BaIn4O7 in Pmmn by SG4 -> median of the energy distribution of optical transitions 7.162 eV
H₈N₂ClF in F4̄3m, at 7.5 GPa by r²SCAN -> average volume per atom 6.6 Å³ per atom
Cu2NiSnO4 in P2/m, spins 90° spiral by HSE (remark: doubtful: the k-points may have missed a band edge, or a crossing of bands) -> calculated E_gap 1.94 eV
Mn2GeSe4 in I-42m by LDA -> largest local magnetic moment (spin contribution) 3.689 Bohr magnetons, MAE (positive for easy axis) -0.129 meV/atom, E_MCA/V (easy axis positive) -0.862 MJ/m³, M_orb for the most magnetic atomic species 0.022 Bohr magnetons
AgInGa5 in P4/mmm, -2.4% biaxial strain in the (110) plane by HSE -> near-Fermi-level density of states (DOS, window half-width ≈ 0.2 eV) 0.263 states/eV per atom, elastic strain energy 1.489 meV/atom, mean in-plane normal stress in the tension-positive convention -0.921 GPa
vanadium telluride V₅Te₄ in I4/m, strained +0.75% in shear between [001] and [110] by PET-OMat-S (machine-learned potential) -> elastic strain energy 0.144 meV/atom, shear stress 0.307 GPa
CdTa2O6 in C2/m by DD-r²SCANH -> calculated E_gap 6.30 eV
scandium cobalt carbide ScCoC in P4₂/mmc, antiferromagnetic order between adjacent (001) planes by GGA-PBEsol -> near-Fermi-level density of states (DOS, window half-width ≈ 0.4 eV) 0.664 states/eV per atom, energy relative to the ferromagnetically initialized state 2.49 meV per Co atom
InScSi₂O₇ in Imma, -3% isotropic strain within the (001) plane by LAK (remark: doubtful) -> orientationally averaged effective hole mass (harmonic average) 1.489 m_e
LaPd4Zn in Cmmm by SCAN -> near-Fermi-level density of states (DOS, window half-width ≈ 0.2 eV) 0.337 states/eV per atom
Hf-Co-Al compound HfCo₄Al₅ in P4/mmm by LAK -> near-Fermi-level density of states (DOS, window half-width ≈ 0.2 eV) 0.316 states/eV per atom
HgP2 in R3m by optPBE-vdW -> G_H 14.06 GPa, E_VRH 35.44 GPa, elastic constant C11 100.5 GPa, elastic constant C12 18.17 GPa, elastic constant C13 4.42 GPa
Pd-Co-In compound PdCoIn₄ in P4/mmm by LDA -> near-Fermi-level density of states (DOS, window half-width ≈ 0.2 eV) 0.632 states/eV per atom
barium ruthenium oxide BaRuO₄ in I4₁/amd by SevenNet-l3i5 (machine-learned potential) -> G_H 14.09 GPa, E_VRH 38.34 GPa, Poisson's ratio (Voigt–Reuss–Hill average) 0.360, longitudinal sound velocity v_l (polycrystalline) 3.903 km/s, v_t (polycrystal) 1.823 km/s, elastic Debye temperature θ_D 226.1 K
Au-In-Bi compound Au₆In₅Bi in R32, uniaxial strain ε = +4.5% along [11̄00] by PET-OMAD-S (machine-learned potential) -> elastic strain energy 2.869 meV/atom, uniaxial stress σ (positive in tension) 0.914 GPa
tin platinum oxide SnPtO₄ in I4₁md by GGA-PBEsol (remark: doubtful) -> static dielectric constant 13.5